We ran HSE06-D3(BJ)//r²SCAN+rVV10 on the reaction ZnEt2 → ZnEt* + Et* (dissociative adsorption) on bare GaN(10-10) (cell area 0.99 nm²) (remark: not checked against measurements; crowded by its periodic images) and found that its adsorption energy before reaction (negative if bound) is -1.75 eV.
When adsorbed BCl3 on fluorinated bixbyite-phase Y2O3(111) with an F density of 9.3 nm⁻² (molecularly adsorbed at 0.52 per nm²) is calculated with RPBE-D3//r²SCAN+rVV10 (remark: not checked against measurements; one of several forms of this termination), the adsorption energy (negative if bound) is -1.93 eV.
When an O atom (bonded to 3 In and 1 Zn; 2.94 Å from the defect) at interstitial H (charge -1; as H on metal; nearest metals In at 1.8 Å, Zn at 2.4 Å, Zn at 2.5 Å, In at 2.8 Å and Zn at 3.0 Å) in amorphous 2:1:3 indium-gallium-zinc oxide is calculated with HSE06 on r²SCAN geometries (remark: such values missed their lab check; a learned potential made the glass; usually not the lowest form at this charge), the quadrupole coupling C_Q of ¹⁷O is 3.44 MHz.
We ran PBEsol on the band of the bend of OH bonded to Si (mixed with the Si-O stretch of OH bonded to Si; motion of the slab's own bonds; the 3rd highest in wavenumber of 3 such; 2 modes per cell) at the reacting site before the step Hf-O-H* + HfCl4 → Hf-O-HfCl3* + HCl (earlier: HfCl4 binds at O-H and loses Cl as HCl, then H2O replaces the grafted group's Cl with OH, releasing HCl (three times)) on hydroxylated α-cristobalite SiO2(101) (single silanols, 4.9 OH/nm²) (1.6 nm² surface cell) (remark: such values missed their lab check in r2SCAN+rVV10) and found that its harmonic wavenumber (intensity-weighted mean) is 876 cm-1.
We ran r²SCAN on an additional lanthanum atom in the amorphous Ni60Nb40 matrix (seeded in the largest open-volume sites and relaxed, site-averaged) (remark: not checked against measurements; a learned potential made the glass; other atoms move most in some hops) and found that its solution energy at the easiest hop's saddle (against bulk La) is 3.69 eV.
We ran r²SCAN on an ordered alloy with Se on 1 of 16 Ru sites in Ru [P63/mmc] (neutral Ru15Se cell of symmetry Pm, in tension along [0001], other stresses relaxed) (remark: run without spin, though a magnetic state lies lower at the highest stress; the cell distorts with no load, and only one orientation of that was followed) and found that its transverse strain (along [2-1-10], at 11.2% tensile strain) is -2.1 % and its transverse strain (along [2-1-10], at 12.5% tensile strain) is -2.3 %.
When interstitial Ti in zinc-blende GaAs [F-43m] (net spin 2 μB at charge +2 and 3 μB at charge +1) is calculated with r²SCAN, the mass-weighted displacement ΔQ between the charge states (+2/+1) is 1.69 amu^½ Å and the largest displacement of an atom between the charge states (+2/+1) is 0.10 Å.
We ran r²SCAN+rVV10 on HCOOH/fluorinated rutile-TiO2(110) (F_t 5.2 nm⁻², F_br 5.2 nm⁻²) (molecularly adsorbed at 0.87 per nm²) (remark: the surface is metastable, as it has a lower form) and found that its net Bader charge on the adsorbate is 0.12 e and its vacuum level shift on adsorption is -0.86 eV.
When the wet acid-etch step in which aqueous H3O⁺ hydrolyses the Si-O bond of Si(CH2CH2CF3)(CH3)2-OSiH3 (silylated oxide or low-k film cluster model) (plus 3 explicit H2O, etchant conc. 1 M, proceeding associatively) is calculated with r²SCAN-D4/SMD//B3LYP-D4 (remark: this method missed its lab check; in ωB97M-V/SMD it lies below a neighboring minimum, so is no barrier from that side; probably too high, as the hydronium must stay beside the bond), the Gibbs energy of the second transition state relative to the separated reactants (Si-O breaks, 25 °C) is 100.2 kJ/mol.
We ran HSE06 ΔSCF on r²SCAN geometries on Na on Mg's site next to Sc on Mg's site in MgO [Fm-3m] (charge 0, atom: Na with 6 O at 2.19 to 2.24 Å, part of the defect) (remark: such values missed their lab check, which had only other elements) and found that its core-level Na 1s binding-energy shift (relative to Na on Mg's site at charge -1) is 0.51 eV.
We ran rev-vdW-DF2 on Mo(C6H6)(CO)3(a) → Mo(CO)3(a) + C6H6(a) on Mo(110) precovered with 9.1 × 10¹⁴ NH/cm² (supercell area of 1.75 nm²) (remark: this method missed its lab check on clean surfaces' barriers; counts from the reactant's rearranged layer; the top may be too high, as its layer is in a higher form than the reactant's; only an estimate, as no saddle converged) and found that its energy of the transition state relative to the gas-phase reactant is -1.66 eV.
We ran DD-r²SCAN on the (Sc_Hf + Va_O) complex in monoclinic HfO2 (on O bonded to 3 Hf at 2.08 Å on average, magnetization 0 μB per cell at charge +1 and 1 μB per cell at charge 0, not the lowest-energy form at charge 0) and found that its mass-weighted displacement ΔQ between the charge states (+1/0) is 3.30 amu^½ Å and its largest displacement of an atom between the charge states (+1/0) is 0.26 Å.
We ran B3LYP-D4/C-PCM on the first saddle point for aqueous HF etching of the Si-C bond of Si(OH)3-CH3, modelling a low-k organosilicate (6 further explicit waters, etchant at 1 mol/L, associative path; at this point: Si-F forms and H transfer) and found that its Si-C distance (bond to the leaving group) is 1.857 Å, its magnitude of the imaginary frequency is 136 cm-1, its Si-F distance (forming bond) is 2.152 Å and its angle between the forming bond and the bond to the leaving group is 84 degrees.
When the band of the antisymmetric C-H stretch of CH3 bonded to N (the lower in wavenumber of 2 such; one mode per cell) at the reacting site after the step SiMe3(NMe2) → SiMe3* + NMe2* on bare (0001) surface of hexagonal La2O3 (1.2 nm² surface cell) is calculated with r²SCAN+rVV10 (remark: the product may have lower forms), the mean length of the stretching bonds is 1.102 Å and the Cartesian force constant between the bond's two atoms (along the bond) is 26.9 eV/Å².
When CH3CH(CH3)OH* → CH3CH(CH2)OH* + H* on Pt(111) is calculated with harmonic transition-state theory on r²SCAN+rVV10//rev-vdW-DF2 (remark: the same calculation in rev-vdW-DF2 missed its lab check on barriers), the log10 of the forward rate constant in s⁻¹ (200 °C) is 5.7, the log10 of the forward rate constant in s⁻¹ (300 °C) is 6.9, the log10 of the forward rate constant in s⁻¹ (400 °C) is 7.7, the log10 of the backward rate constant in s⁻¹ (300 °C, per site at unit coverages) is 4.4 and the log10 of the reaction probability per collision from the gas (300 °C) is -1.7.
When a C vacancy with added 4 H near the interface of SiO2 on the polar faces of 4H-SiC (3.8 Å into the 4H-SiC from interface 1, the Si face, (0001), of 4H-SiC against SiO2) is calculated with HISS (remark: one site in one model; a metastable level in HSE06; the same calculation in HSE06 missed its lab check), the transition level above valence band of 4H-SiC (+2/+1) is 1.88 eV.